First-principles data

Compound	Space group	Case	Functional	Remark	Result
CO2 on clean RuAl(110)	-	coverage 1.00 per nm², intact	rev-vdW-DF2	the same calculation in r2SCAN+rVV10 missed its lab check	adsorption energy (negative if bound) -0.63 eV
EtSH adsorbed on hydroxylated β-Ga2O3(010), with 5.8 terminal OH and 5.8 bridging OH per nm²	-	coverage 0.73 per nm², intact	RPBE-D3//r2SCAN+rVV10	not checked against measurements	adsorption energy (negative if bound) -0.78 eV
brookite (TiO2)_8 cell with 1 O missing and 2 La occupying Ti positions	-	lowest arrangement found, stress-free	HSE06 on r2SCAN+rVV10 geometries	the same calculation in r2SCAN+rVV10 missed its lab check; the rutile cell is probably only metastable; the rutile cell is partly reconstructed; the brookite cell is probably only metastable; the brookite cell is partly reconstructed; these methods wrongly put other TiO2 phases below rutile; the brookite cell's phonons weren't tested	energy relative to the rutile phase -104.5 meV per formula unit
diamond (C)	-	fluorine substitutional (F_C), charge +2, spin 1/2, about C3v symmetry, nucleus: C with 4 C at 1.53 to 1.57 Å, 2.31 Å from the atom with the most spin, mean of 6 alike	DD-PBE0 on HSE06 geometries	-	isotropic ¹³C hyperfine coupling a 11.8 MHz; axial ¹³C hyperfine coupling b (A∥ = a + 2b) 1.40 MHz; net spin on the atom (in its Voronoi cell) 0.011 electrons
gas-phase ion-pair formation e⁻ + SiMe2Cl2 → SiMeCl2⁺ + CH3⁻ + e⁻	-	-	r2SCAN-D4//ωB97X-D3(BJ)	not checked against measurements	thermochemical threshold energy at 0 K 11.14 eV
isolated neutral Li–Ti atom pair	-	lowest electronic state found, relative to the separate atoms	scalar-relativistic LDA	not checked against measurements	interaction energy (0.3 Å apart) 684.6 eV; interaction energy (0.35 Å apart) 470.9 eV; interaction energy (0.4 Å apart) 333.8 eV; interaction energy (0.45 Å apart) 243.8 eV; interaction energy (0.5 Å apart) 183.4 eV; interaction energy (0.6 Å apart) 111.1 eV
clean Si(001)-2×1	-	reaction SiH3CH3(g) → SiH2CH3* + H* (dissociative adsorption) at facing atoms of two dimer rows (bare Si and bare Si), 2.36 nm² cell	HSE06-D3(BJ)//r2SCAN+rVV10	r2SCAN+rVV10 missed its lab check on barriers; a lower path may exist; a state with two lone dangling bonds may have a lower, spin-polarized form	activation barrier (from the adsorbed state) -0.04 eV; transition-state energy (relative to the separated reactants) -0.77 eV; reverse barrier 1.38 eV; overall barrier (largest rise from any state to a later one) 0.00 eV
gas-phase dissociation Ni(vtms)(CO)2⁺ → Ni(vtms)(CO)⁺ (rearranged) + CO	-	vtms: vinyltrimethylsilane	ωB97M-V//ωB97X-D3(BJ)	not checked against measurements; far from the other functionals; the double hybrid and the other functionals disagree	dissociation energy at 0 K 0.76 eV
amorphous InGaZnO4 of low density (5.24 g/cm³)	-	Ga atom (bonded to 4 O; 2.82 Å from the defect) at an O vacancy holding one H (charge +1; as H on metal; the missing O was bonded to 1 In, 1 Ga and 1 Zn; nearest metals Zn at 1.8 Å, In at 2.0 Å, Ga at 2.8 Å, Zn at 3.0 Å and Zn at 3.3 Å)	HSE06 on r2SCAN geometries	such values missed their lab check; a learned potential made the glass; the structure isn't a minimum in HSE06	quadrupole coupling C_Q of ⁷¹Ga 30.7 MHz
diffusion of Ti atoms along the Σ5 (310) symmetric tilt grain boundary ([001] tilt axis) in bcc Mo	-	-	PBEsol	the same calculation in r2SCAN missed its lab check	energy of the substitutional Ti above the most stable state of Ti there 0.00 eV; energy of the pair of substitutional Ti and a vacancy on Mo sites above the most stable state of Ti there 1.84 eV; energy of the Ti interstitial or interstitialcy above the most stable state of Ti there 2.06 eV
IrO2	No. 136	fluorine trapped by the oxygen vacancy, F next to 3 Ir and 1 O	r²SCAN	rough, from a coarse k-mesh	relaxation volume 2.6 Å³
a bilayer of α-In2Se3-type Ga2Se3 (fourfold side down) sliding from AbBcA BcCaB to AbBcA CaAbC stacking	-	sites lettered from the bottom, anions in capitals	LDA	not checked against measurements; rough, as the gap is nearly or fully closed	change in the electrostatic potential step (vacuum above minus below) 15.4 mV; switchable 2D polarization (half the magnitude of the change in the vertical dipole per area) 0.068 pC/m; peak interlayer shear stress (out of AbBcA BcCaB stacking) 395 MPa
4H-CSi	No. 186	interstitial boron atom (B_i), 4H polytype, charge +2, spin 1/2, about C3v symmetry, nucleus: C with 4 Si at 1.87 to 1.90 Å, 4.49 Å from the atom with the most spin, mean of 3 alike	PBEsol on HSE06 geometries	-	isotropic ¹³C hyperfine coupling a 11.3 MHz; axial ¹³C hyperfine coupling b (A∥ = a + 2b) 1.10 MHz; net spin on the atom (in its Voronoi cell) 0.012 electrons
clean (0001) facet of Ru	-	reaction [C6H15O3Si]* + Ru(dmbd)(CO)3 → [C6H15O3Si]Ru(dmbd)(CO)2* + CO (Ru(dmbd)(CO)3 = tricarbonyl(2,3-dimethylbutadiene)ruthenium) at a full inhibitor layer of trimethoxy(propyl)silane (bound by Si(nPr)(OMe)3 → SiC6H15O3* + ½ H2; 1.9 per nm²), 1.57 nm² cell, gas at 10 Pa	transition-state theory on r2SCAN+rVV10	not checked against measurements; with estimated vibrations	log10 of the net rate per site in s⁻¹, ignoring competing reactions (150 °C) -17.8; log10 of the net rate per site in s⁻¹, ignoring competing reactions (250 °C) -15.0; log10 of the net rate per site in s⁻¹, ignoring competing reactions (350 °C) -13.0
gaseous Ir(OH)3	-	name: trihydroxoiridium	ωB97M-V//ωB97X-D3(BJ)	-	change in the cation's energy on relaxing from the neutral's geometry -0.31 eV; change in the anion's energy on relaxing from the neutral's geometry -1.04 eV
Hdmap adsorbed on Cu(111)	-	Hdmap: 1-dimethylamino-2-propanol	optB88-vdW//rev-vdW-DF2	the same calculation in rev-vdW-DF2 missed its lab check on binding energies	harmonic free energy of adsorption at 10 Pa (200 °C) 0.38 eV; harmonic free energy of adsorption at 10 Pa (300 °C) 0.65 eV; harmonic free energy of adsorption at 10 Pa (400 °C) 0.91 eV
body-centered cubic Mo(110) covered by a thin melt-quenched TaN overlayer	-	layer of 45 atoms per nm², mean of 2 samples, 112 Å² surface cell	PBEsol + Boltzmann transport	the same calculation in r2SCAN missed its lab check; a learned potential made the layer	diffuseness 1 - p of electron scattering (share of drift momentum lost, 0 if specular) 0.764; added resistivity times thickness per surface of a thick film (averaged over current directions) 7.83 μΩ cm nm; added resistivity times thickness per surface of a thick film (current along [001]) 8.83 μΩ cm nm; added resistivity times thickness per surface of a thick film (current along [1-10]) 6.82 μΩ cm nm
amorphous In-Ga-Zn oxide (In:Ga:Zn = 1:1:4)	-	In atom (with a share of the trapped electrons; neighbours O at 2.08, 2.15, 2.24, 2.41 and 2.48 Å; nearest metal Ga at 2.58 Å; 1.77 Å from the defect) at an O vacancy holding one H (charge -1; as H on metal; the missing O was bonded to 1 In and 3 Zn; nearest metals Ga at 1.5 Å, In at 1.8 Å, Zn at 2.5 Å, Zn at 2.6 Å and Zn at 3.3 Å)	LAK on r2SCAN geometries	such values missed their lab check, which had only other elements; a learned potential made the glass; metals trap two of the electrons, and in HSE06 such forms are almost never as stable as charge +1	quadrupole coupling C_Q of ¹¹⁵In 340 MHz; field-gradient asymmetry η 0.89
Gd,Ge-codoped polar orthorhombic (Pca2_1) HfO2 with Gd on 12.5% and Ge on 6.25% of the cation sites and compensating vacancies on 3.12% of the O sites	-	stress-free, one quasi-random Hf26Gd4Ge2O62 cell, single domain, axis 1 the long one and 3 along the polarization as counted from fluorite	LDA	not checked against measurements	piezoelectric constant d33 -2.3 pm/V; piezoelectric constant d31 2.4 pm/V; piezoelectric constant d32 -2.3 pm/V; piezoelectric constant d15 21.4 pm/V; piezoelectric constant d24 18.4 pm/V; piezoelectric constant d33,f of a clamped film (along c) -2.17 pm/V
amorphous In-Ga-O with In:Ga = 1:5	-	Ga atom (neighbours O at 1.80, 1.83 and 1.85 Å; nearest metal Ga at 2.89 Å; 2.4 Å from the defect) with the most spin in its sphere at an O vacancy holding one H (charge 0; as H on metal; the missing O was bonded to 3 Ga; nearest metals Ga at 1.8 Å, Ga at 1.8 Å, Ga at 2.4 Å, Ga at 3.4 Å and Ga at 3.5 Å)	HSE06 on r2SCAN geometries	a learned potential made the glass; this form is never the stable one in HSE06	net s spin on the atom (in its PAW sphere) 0.058 electrons; net p spin on the atom (in its PAW sphere) 0.096 electrons; net d spin on the atom (in its PAW sphere) 0.016 electrons
reaction NbH3(g) + e⁻ → NbH2⁻(g) + H(g)	-	-	CCSD(T)//ωB97X-D3(BJ)	not checked against measurements; a structure keeps a stray imaginary mode	thermochemical threshold energy at 0 K 1.74 eV
Ti2AlN	P63/mmc	slip by 1/3[2-1-10] on (01-10), between atomic planes 0.86 Å apart	PBEsol on r2SCAN geometries	not checked against measurements	unstable stacking fault energy (relaxed only along the normal) 3100 mJ/m²
the reaction Si(CH3)2(CHCH2)* → Si(CH3)(CHCH2)* + CH3* on Al-terminated θ-CuAl2(001)	-	-	harmonic transition-state theory on RPBE//rev-vdW-DF2	-	log10 of the forward rate constant in s⁻¹ (200 °C) 2.3; log10 of the forward rate constant in s⁻¹ (300 °C) 4.2; log10 of the forward rate constant in s⁻¹ (400 °C) 5.5; log10 of the backward rate constant in s⁻¹ (300 °C, per site at unit coverages) 1.8
amorphous multicomponent oxide with In, Ga and Zn cations in a mole ratio of 1:3:6	-	O vacancy (charge +1; the missing O was bonded to 1 Ga and 3 Zn; nearest metals Zn at 1.8 Å, Zn at 2.1 Å, Zn at 2.3 Å, Ga at 2.7 Å and Zn at 2.9 Å)	HSE06 on r2SCAN geometries	not checked against measurements; a learned potential made the glass; this form is never the stable one in HSE06	standard deviation of the whole ESR pattern from In, Ga and H hyperfine splittings 3.7 mT; standard deviation of the whole ESR pattern from In, Ga and H hyperfine splittings (without the nucleus that adds most) 1.4 mT; participation ratio of the spin (as a share of a cell of about 150 atoms) 0.041
hydroxylated (-111) surface of monoclinic HfO2 with 2.3 terminal OH/nm² and 2.3 bridging OH/nm²	-	band of the antisymmetric Hf-O stretch of OH bonded to two Hf (mixed with the skeletal bend at Hf bonded to seven O; one mode per cell) at the reacting site after the step O-H* + HfI4 → O-HfI3* + HI, 1.3 nm² cell	PBEsol	not checked against measurements; the product may have lower forms; less sure, as it couples to atoms that were held; rough, from few k-points	infrared intensity (per cell, summed over both in-plane directions) 110 km/mol
amorphous Al2O3 with 7.2 OH/nm²	-	reaction [C5H7O2]* + Mo(C6H6)2 → [C5H7O2]Mo(C6H6)* + C6H6 at a full inhibitor layer of acetylacetone (enol) (bound by Hacac + OH* → C5H7O2* + H2O; 3.6 per nm²), 1.11 nm² cell	optB88-vdW//r2SCAN+rVV10	not checked against measurements; a structure isn't fully relaxed; one patch of a glass that a learned potential made; the slab has a lower form	reaction energy (from the separated reactants to the separated products) 1.05 eV
dissociation of adsorbed AlClF into adsorbed AlCl and F on the Al/Co-terminated CoAl(110) surface	-	-	rev-vdW-DF2	this method missed its lab check	activation barrier from the adsorbed reactant 0.67 eV
ZB AsGa	-	gallium vacancy (V_Ga), charge -1, spin 1, about C3v symmetry	r2SCAN on HSE06 geometries	probably depends on the cell's size	net spin on all the As atoms 1.73 electrons; net spin on all the Ga atoms 0.27 electrons
Mo(CH3C(CH2)(CH3)N)((CH3)3CN) adsorbed on Si-terminated tetragonal MoSi2(112)	-	-	RPBE//rev-vdW-DF2	the same calculation in rev-vdW-DF2 missed its lab check	formation energy (against Mo(s), CH4(g), NH3(g) and H2(g)) 6.99 eV
methylated a-SiO2 slab modeling SiOCH, bearing 2.8 Si-CH3 groups and 1.4 OH groups per nm²	-	H2O adsorbed on a full inhibitor layer of (dimethylamino)trimethylsilane (bound by SiMe3(NMe2) + H* → SiC3H9* + C2H7N; 0.7 per nm²), 1.45 nm² cell	rev-vdW-DF2//r2SCAN+rVV10	r2SCAN+rVV10 missed its lab check on layers' densities and losses; one patch of a glass that a learned potential made; the slab may have a lower form	molecular adsorption energy (negative if bound) -0.29 eV
2H-WS2:V (P63/mmc, 12.5% W-site substitution, [V] = 2.3×10²¹ cm⁻³)	-	bulk layered crystal, periodic array of neutral dopants, at the undoped r2SCAN+rVV10 lattice, no spin-orbit coupling	TASK on r2SCAN+rVV10 geometries	the same calculation in HSE06 missed its lab check	theoretical change in the band gap (undoped host with as many holes in jellium) 0.011 eV; optical effective mass (undoped host with as many holes in jellium) 0.839 m_e; unscreened plasma energy (undoped host with as many holes in jellium) 1.94 eV
gaseous ZrBr	-	name: zirconium monobromide	ωB97M-V without VV10//ωB97X-D3(BJ)	a ground state's spin is unsure	dipole moment 4.21 D